tetragonal Ti-Co-Cu compound TiCoCu (space group P4/nmm) was studied in MACE-MPA-0 (machine-learned potential), where its shear modulus (VRH average) equals 51.71 GPa, its VRH Young's modulus equals 139.1 GPa, its structural energy difference relative to the Cmcm form equals 44.45 meV atom⁻¹ and its ν_H equals 0.345.